* surface step PtF6* + B* → PtF5* + BF* on the (111) face of platinum: rev-vdW-DF2 (remark: this method puts whole depositions too far uphill) reaction energy (each species adsorbed separately) -2.98 eV
* reaction Zr(CH3)(Cp)* → Zr(Cp)* + CH3* on Al-terminated D023-ZrAl3(110): r2SCAN+rVV10//rev-vdW-DF2 (remark: this method puts whole depositions too far uphill) reaction energy (each species adsorbed separately) 0.01 eV